Calculated properties

intermetallic CaNi$_{2}$Sn$_{2}$ (C2/m) by r2SCAN meta-GGA -> resistivity × MFP, worst axis 17.1 ×10⁻¹⁶ Ω m²
C$_{9}$H$_{4}$CoN$_{2}$O$_{4}$ (P2$_{1}$/c) by r²SCAN+rVV10 -> b-axis hole mass m$_{h}$,b 12 m_e
GdAgSi (P-62m) by r2SCAN meta-GGA (remark: metallic, and in good metals electrons carry most of the heat) -> bulk-to-shear modulus ratio 1.65, longitudinal sound velocity v$_{L}$ 4.54 km/s, v$_{t}$ 2.63 km/s, Debye velocity 2.91 km/s, Debye temperature 317 K, minimal lattice thermal conductivity (k$_{min}$) 0.73 W/m-K
LiPaTiO5 (C2/c) by r²SCAN shifted to the HSE06 gap -> index of refraction along a at a wavelength of 589 nm 1.91, n(589 nm, E ⊥ ab) 2.00, b-axis refractive index at 589 nm 2.00